formula & space group & case & functional & remark & result \\
\hline
TaW5Mo6 & Immm & (001) surface, 20.1 Å film & PBEsol & - & surface energy per unit area 3.37 J m-2 \\
InGaS3 & Cmc21 & sheet, 1 layer & rev-vdW-DF2 & - & VBM depth below vacuum 6.92 eV \\
rhombohedral Ag$_2$Cu$_3$ & R$\bar{3}$m & - & MACE-MPA-0 (machine-learned potential) & - & heat of formation 0.10 eV per atom \\
Sr4CaZn & P4/mmm & - & WC & - & average DOS within approximately ±0.2 eV of the Fermi level 1.139 states/eV per atom \\
monoclinic C$_2$Ca$_2$CoN$_2$ & C2/c & Ni atom occupying a Co lattice site, 1 in 4 & r2SCAN & - & average DOS within approximately ±0.4 eV of the Fermi level 0.248 states/eV per atom \\
Ta4Ir5 & I4/mmm & Ag substituting for Ir (next to 6 Ir and 6 Ta), 1 in 15 & r2SCAN & - & average DOS within approximately ±0.4 eV of the Fermi level 0.649 states/eV per atom \\
YbNi4Au & F-43m & neutral Ni vacancy, 24-atom cell & r2SCAN & doubtful; 4f moments left out & total spin magnetic moment of the cell 7.803 μ_B \\
L12 TiCo3 & Pm-3m & Ni substituting for Co, 1 in 24 & r2SCAN & doubtful & substitution energy -0.34 eV \\
LaIrAl3 & I4mm & (100) surface, 10.7 Å film & r2SCAN+D3(BJ) & - & WF 3.87 eV \\
Mg6ZnAl & P3m1 & neutral Zn-on-Mg antisite (site 2 of 2), 72-atom cell & r2SCAN+D4 & - & average DOS within approximately ±0.4 eV of the Fermi level 0.364 states/eV per atom \\
monoclinic KNa$_2$O$_3$PS & Cm & - & HSE12 & - & calculated maximum gap around the Fermi energy 5.819 eV; calculated electronic gap between occupied and empty levels 5.819 eV \\
Ba2LaRuO6 & R-3 & W substituting for Ru, 1 in 4 & PBEsol & not the ground state & calculated electronic gap between occupied and empty levels 0.000 eV \\